We ran PBEsol on HSE06 geometries on an In_Ga-Ca_Ga pair in wurtzite gallium mononitride [P6₃mc] (charge +1, spin 1, about Cs symmetry, nucleus: Ga with 4 N at 1.92 to 1.96 Å, 1.96 Å from the atom with the most spin, mean of 2 alike) and found that its ⁶⁹Ga nuclear quadrupole coupling eQV_zz/h is 13.2 MHz and its ∫(ρ↑ − ρ↓) dV over the atom's Voronoi cell is -0.001 electrons.